With optB88-vdW, we obtain for NbWMo₄ (Cmm2, No. 35) a mean density of states in a window of roughly ±0.2 eV centred on E_F of 0.542 states/eV per atom.

Calculations on Hf₂ZrRh (P4/mmm, No. 123) (uniaxially strained by +0.8% along [110]) with SG4 yield a mean density of states in a window of roughly ±0.2 eV centred on E_F of 0.908 states/eV per atom, a mean magnitude of the group velocity on the Fermi surface of 3.540 10⁵ m/s, a strain energy per atom of 0.525 meV/atom and a uniaxial normal stress (compression negative) of 1.101 GPa.

With LDA, we obtain for Tl₄Pt₂S₂TeSe (Cm, No. 8) a mean density of states in a window of roughly ±0.2 eV centred on E_F of 0.138 states/eV per atom.

With PBEsol, we obtain for Hf₂SiO (P6₃/mmc, No. 194) (+0.5% (0001) biaxial strain) a mean density of states in a window of roughly ±0.2 eV centred on E_F of 0.288 states/eV per atom, a strain energy per atom of 0.484 meV/atom and a half-trace of the in-plane stress tensor (compression negative) of 1.081 GPa.

With r2SCAN+rVV10, we obtain for Nb₅VMo₂ (C2, No. 5) (under uniaxial strain of -4.5% in the [100] direction, other dimensions fixed) a mean density of states in a window of roughly ±0.2 eV centred on E_F of 0.883 states/eV per atom.

Calculations on Zr₄N (Pm3̄m, No. 221) with LDA (VWN) yield a mean density of states in a window of roughly ±0.2 eV centred on E_F of 0.832 states/eV per atom.

Calculations on FePbF₆ (Fm3̄m, No. 225) with LDA+U yield a mean density of states in a window of roughly ±0.2 eV centred on E_F of 0.156 states/eV per atom, a spin polarisation near the Fermi level of -54.10 % and a largest on-site spin moment of 4.166 Bohr magnetons.

With r2SCAN, we obtain for BaPtSn₂Si (I4mm, No. 107) a mean density of states in a window of roughly ±0.2 eV centred on E_F of 0.291 states/eV per atom.

Calculations on Sc₃PtZn₃Si₂ (P6̄2m, No. 189) with r2SCAN+SOC yield a mean density of states in a window of roughly ±0.2 eV centred on E_F of 0.364 states/eV per atom.

Calculations on ScZr₃C (Pm3̄m, No. 221) with LAK yield a mean density of states in a window of roughly ±0.2 eV centred on E_F of 1.085 states/eV per atom.

Calculations on Ta3ZrW2C3 (P3m1) with WC yield a mean density of states in a window of roughly ±0.2 eV centred on E_F of 0.486 states/eV per atom.

With SCAN, we obtain for Hf₂GaN (R3m, No. 160) (under 2.5 GPa pressure) a mean density of states in a window of roughly ±0.2 eV centred on E_F of 0.314 states/eV per atom and a mean magnitude of the group velocity on the Fermi surface of 5.661 10⁵ m/s.

Calculations on MoSi2-type Ti₂Pd (I4/mmm, No. 139) with PBEsol yield a mean density of states in a window of roughly ±0.2 eV centred on E_F of 0.621 states/eV per atom, a mean magnitude of the group velocity on the Fermi surface of 4.222 10⁵ m/s, a Hill-averaged shear modulus G_H of 68.49 GPa, a polycrystalline Young's modulus (Hill) of 179.2 GPa, a second-order elastic constant C11 of 239.2 GPa and a second-order elastic constant C12 of 109.9 GPa.

With HSE06, we obtain for ScPd5Sb (P4/mmm) a mean density of states in a window of roughly ±0.2 eV centred on E_F of 0.146 states/eV per atom.

With MGGAC, we obtain for Ta₂CN (P3m1, No. 156) a mean density of states in a window of roughly ±0.2 eV centred on E_F of 0.532 states/eV per atom and a mean magnitude of the group velocity on the Fermi surface of 3.617 10⁵ m/s.

Calculations on Ag₃Sn₄ (R3̄m, No. 166) with WC yield a mean density of states in a window of roughly ±0.2 eV centred on E_F of 0.449 states/eV per atom.